- NiRb2S2(100) surface (space group #71), 10.3 Å film: HSE06 (remark: doubtful: it includes the strain energy of another functional's geometry) surface energy σ 0.7 J m⁻²
- MoNiPdPt(110) surface (space group #99), 3.8 Å film: PBEsol surface energy σ 2.5 J m⁻²
- LiO2 (space group Pa-3), (001) surface, 12.0 Å film: PBEsol (remark: doubtful: the cells may be in different spin or electronic states, so their differences needn't come from the stated change) surface energy σ -0.3 J m⁻²
- AlNbTi(10-10) surface (space group #194), 7.9 Å film: SCAN+rVV10 surface energy σ 2.7 J m⁻²
- Al3Pt(100) surface (space group #62), 13.7 Å film: LDA (remark: doubtful: it includes the strain energy of another functional's geometry) surface energy σ 1.7 J m⁻²
- AgCl(100) surface (space group #136), 3.5 Å film: LDA surface energy σ 0.2 J m⁻²
- Au2La3Si4(001) surface (space group #12), 8.3 Å film: HSE06 (remark: doubtful: it includes the strain energy of another functional's geometry) surface energy σ 1.2 J m⁻²
- BaMo3Se3(10-10) surface (space group #176), 7.7 Å film: vdW-DF3-opt1 (remark: doubtful: it includes the strain energy of another functional's geometry) surface energy σ 0.5 J m⁻²
- Zr3Co2Cu (space group P4/mmm), (110) surface, 9.0 Å film: MACE-MPA-0 (machine-learned potential) surface energy σ 1.4 J m⁻²
- epsilon-NTi2(110) surface, 10.4 Å film: r²SCAN surface energy σ 2.6 J m⁻²
- Ga2NTi3(001) surface (space group #213), 10.2 Å film: PET-MAD-S 1.6 (machine-learned potential) surface energy σ 2.1 J m⁻²
- SeSiY2(11-20) surface (space group #166), 10.1 Å film: mBEEF (remark: doubtful: it includes the strain energy of another functional's geometry) surface energy σ 1.3 J m⁻²
- ScHf2NiCu2Al3 (space group Amm2), (010) surface, 16.7 Å film: MACE-MPA-0 (machine-learned potential) surface energy σ 2.0 J m⁻²
- InPdRhY(110) surface (space group #216), 4.7 Å film: HSE06 (remark: doubtful: it includes the strain energy of another functional's geometry) surface energy σ 1.0 J m⁻²
- BiNa3Sb2Sr3(10-10) surface (space group #189), 14.2 Å film: r²SCAN surface energy σ 0.7 J m⁻²
- CoMoTiV(110) surface (space group #216), 4.2 Å film: r²SCAN surface energy σ 2.5 J m⁻²
- K2MoO2S2(001) surface (space group #15), 4.1 Å film: r²SCAN surface energy σ 0.2 J m⁻²
- V6W5Mo (space group Immm), (001) surface, 19.3 Å film: PBEsol surface energy σ 3.2 J m⁻²
- Fe3As (space group P63/mmc), (0001) surface, 8.4 Å film: BEEF-vdW (remark: doubtful: it includes the strain energy of another functional's geometry) surface energy σ 1.4 J m⁻²
- scheelite-type CaMoO4 (space group I41/a), (101) surface, 4.7 Å film: AM05 (remark: doubtful: it includes the strain energy of another functional's geometry) surface energy σ 0.4 J m⁻²
- Au2Mg2Y(100) surface (space group #139), 8.1 Å film: TM (remark: doubtful: it includes the strain energy of another functional's geometry) surface energy σ 1.2 J m⁻²
- Mn6MoTi5(001) surface (space group #71), 6.2 Å film: PET-OMat-S (machine-learned potential) surface energy σ 2.3 J m⁻²
- Br6Cs2Ta(0001) surface (space group #164), 18.8 Å film: PET-OMat-S (machine-learned potential) surface energy σ 0.0 J m⁻²
- InAlAsSb (space group Pmn21), (110) surface, 3.7 Å film: LDA (remark: doubtful: it includes the strain energy of another functional's geometry) surface energy σ 0.5 J m⁻²
- L12 Pt3Sn(311) surface (space group #221), 7.2 Å film: PET-MAD-S 1.6 (machine-learned potential) surface energy σ 1.6 J m⁻²
- AcHO(110) surface (space group #216), 8.3 Å film: SCAN (remark: doubtful: it includes the strain energy of another functional's geometry) surface energy σ 0.8 J m⁻²
- Cu2P(111) surface (space group #225), 12.5 Å film: PBEsol surface energy σ 0.8 J m⁻²
- BeCd2S4Zn(11-20) surface (space group #160), 5.8 Å film: r²SCAN surface energy σ 0.4 J m⁻²
- In2Se6Ta3(10-11) surface (space group #155), 5.0 Å film: PET-OMat-S (machine-learned potential) surface energy σ 0.6 J m⁻²
- CuInSc(10-10) surface (space group #189), 12.7 Å film: HSE06 (remark: doubtful: it includes the strain energy of another functional's geometry) surface energy σ 1.5 J m⁻²
- Ni4PdSc5(110) surface (space group #123), 6.7 Å film: r²SCAN surface energy σ 1.4 J m⁻²
- ClLaO2Pb(010) surface (space group #11), 8.2 Å film: PBEsol surface energy σ 0.6 J m⁻²